DFT results

NiPdSi2 [P21/m], dilute Bi solute / DFT (PBEsol) / enthalpy of solution of Bi substituting for Si 1.90 eV / E_sol(Bi_Si) at the solubility limit 1.90 eV / Bi_Si defect relaxation volume ΔV_rel 14.0 Å³
Ba2NdSbO6 [R-3] / HSE06 hybrid DFT (remark: 4f levels left out) / computed smallest direct band-gap energy Eg,dir 5.81 eV
Tb3Co2Ge4(2 0 -3) slab [C2/m] / r2SCAN meta-GGA / work function 3.57 eV
SrAu10Zn2 [Fmmm], (133) surface / r2SCAN meta-GGA / surface formation energy 0.90 J m⁻²
Hf3SiO8 [I-42m] / r²SCAN+rVV10 / weighted surface energy of the Wulff shape 1.86 J m⁻² / area fraction of the dominant facet family in the Wulff shape 28 % / flatness of the equilibrium crystal shape 1.07 / particle elongation (Gibbs–Wulff construction) 1 / sphericity (Wulff construction) 0.955 / E_form (5 nm NP) -3.485 eV atom⁻¹
AgCuZnSiTe4 [I-4] / HSE06 hybrid DFT / computed smallest direct band-gap energy Eg,dir 1.60 eV / computed fundamental gap including spin–orbit effects 1.39 eV
SrAg2SnSe4 [I222] / r²SCAN+rVV10 / computed band-gap energy 0.16 eV
Pr2Co2Al [Immm] / r2SCAN meta-GGA / mass density 6.75 g/cm^3 / energy above the convex hull of competing phases 99 meV per atom / DOS at the Fermi level 0.57 per eV per atom
TcPdAl2(2 2 1) slab [P4/mmm] / r2SCAN meta-GGA / work function 4.29 eV
La4Pd3Zn [Pmm2] / r2SCAN meta-GGA / shear elastic modulus 12 GPa / tensile modulus 34 GPa
gamma titanium aluminide(1 0 1) slab / r2SCAN meta-GGA / surface formation energy 1.87 J m⁻²
Fe3SnGe [R-3m] / r2SCAN meta-GGA / volume 15.3 Å³ per atom